Compound & Case & Functional & Remark & Result \\
\hline
the reaction Hf(CpH)(NH2)CpCl* → Hf(CpH)(NH2)(Cp)* + Cl* on Hf/N-terminated HfN(100) & - & rev-vdW-DF2 & this method missed its lab check & activation barrier relative to the adsorbed reactant 0.32 eV \\
CH$_3$CCH(ads) → CH$_2$CCH(ads) + H(ads) on the Ir(100) surface & - & RPBE//rev-vdW-DF2 & - & activation barrier relative to the adsorbed reactant 0.78 eV; apparent activation barrier, referenced to the gas-phase reactant -1.95 eV \\
AlH(CH$_3$)$_2$* dissociation to AlH(CH$_3$)* + CH$_3$* on the Al termination of θ-CuAl$_2$(001) at a precoverage of 6.8 I atoms nm⁻² & in-plane cell area 1.46 nm² & optB88-vdW//rev-vdW-DF2 & the same calculation in rev-vdW-DF2 missed its lab check on clean surfaces' barriers; the surface itself rearranges; an adsorbed state may be short-lived & activation barrier relative to the adsorbed reactant 1.00 eV \\
the reaction CH3CH(CH3)N* → CH3C(CH3)N* + H* on Al-terminated Ni2Al3(10-11) & - & optB88-vdW//rev-vdW-DF2 & the same calculation in rev-vdW-DF2 missed its lab check & activation barrier relative to the adsorbed reactant 0.63 eV \\
SiH$_2$I$_2$* → SiH$_2$I* + I* on Si/Ti-terminated Ti$_5$Si$_3$(0001) & - & rev-vdW-DF2 & this method missed its lab check; the program warned about an electronic state; an adsorbate has partly split; it probably has a faster way to split & activation barrier relative to the adsorbed reactant 0.31 eV \\
reaction Mo(CH2CHCH2)Cp(CO)2* → MoCp(CO)2* + CH2CHCH2* on Mo(110) precovered with 9.1 CO per nm² & in-plane cell area 1.75 nm² & r²SCAN+rVV10//rev-vdW-DF2 & the same calculation in rev-vdW-DF2 missed its lab check on clean surfaces' barriers; the barrier may be far too high, as the path may not begin at the reactant's lowest pose & activation barrier relative to the adsorbed reactant 1.09 eV \\
the reaction H2O* → OH* + H* on Si-terminated NiSi2(111) precovered with 15.6 Si per nm² & 1.15 nm² cell & rev-vdW-DF2 & this method missed its lab check on clean surfaces' barriers; the surface itself rearranges & activation barrier relative to the adsorbed reactant 0.34 eV; apparent activation barrier, referenced to the gas-phase reactant 0.16 eV \\
the reaction Al(N(CH3)2)2F* → Al(N(CH3)2)F* + N(CH3)2* on Al/Ru-terminated RuAl(110) & - & r²SCAN+rVV10//rev-vdW-DF2 & the same calculation in rev-vdW-DF2 missed its lab check; the slab's lower magnetic state isn't used & activation barrier relative to the adsorbed reactant 0.58 eV; apparent activation barrier, referenced to the gas-phase reactant -2.68 eV \\
CH$_2$CHO(ads) → CH$_2$CO(ads) + H(ads) on the Pt(111) surface & - & r²SCAN+rVV10//rev-vdW-DF2 & the same calculation in rev-vdW-DF2 missed its lab check & activation barrier relative to the adsorbed reactant 0.32 eV \\
reaction TiCl4* → TiCl3* + Cl* on Al-terminated γ-TiAl(110) precovered with 8.8 H per nm² & in-plane cell area 1.37 nm² & r²SCAN+rVV10//rev-vdW-DF2 & the same calculation in rev-vdW-DF2 missed its lab check on clean surfaces' barriers; the energy of spin polarization is rev-vdW-DF2's; the slab's lower magnetic state isn't used & activation barrier relative to the adsorbed reactant 0.52 eV; apparent activation barrier, referenced to the gas-phase reactant -2.05 eV; E$_{TS}$(covered) − E$_{TS}$(clean), both relative to the gas phase -0.09 eV \\
reaction Pt(CH3)2(CO)2* → Pt(CH3)(CO)2* + CH3* on Si-terminated PtSi(011) (axes b < a < c) precovered with 5.7 Cl per nm² & in-plane cell area 1.58 nm² & optB88-vdW//rev-vdW-DF2 & the same calculation in rev-vdW-DF2 missed its lab check on clean surfaces' barriers; the surface itself rearranges & activation barrier relative to the adsorbed reactant 1.86 eV \\
reaction Co(Me-amd)2* → Co(Me-amd)* + Me-amd* on Si-terminated CoSi2(111) precovered with 16.1 Si per nm² & 1.49 nm² cell, Me-amd: N,N'-dimethylacetamidinate & r²SCAN+rVV10//rev-vdW-DF2 & the same calculation in rev-vdW-DF2 missed its lab check on clean surfaces' barriers; the saddle has no imaginary mode on a rigid slab; may be bound too weakly, as this method favours another spin & activation barrier relative to the adsorbed reactant 0.93 eV; apparent activation barrier, referenced to the gas-phase reactant -3.11 eV \\